Computed values

reaction Ru(C2H5)Cp(CO)2* → Ru(C2H5)(CO)2* + (Cp)* on Ru(10-15) precovered with 11.8 H per nm², 1.69 nm² cell
functional: harmonic transition-state theory on optB88-vdW//rev-vdW-DF2
remark: the same calculation in rev-vdW-DF2 missed its lab check on clean surfaces' barriers; the barrier may be too high, as the path starts above the reactants' lowest state; DFT didn't follow the whole path; may be too fast, as any rise to the separated fragments isn't counted
lg(k_fwd/s⁻¹) at 200 °C: 1.4
lg(k_fwd/s⁻¹) at 300 °C: 3.4
lg(k_fwd/s⁻¹) at 400 °C: 4.8
decadic logarithm of the reactive sticking coefficient at 300 °C in the absence of blocking by the layer: -0.1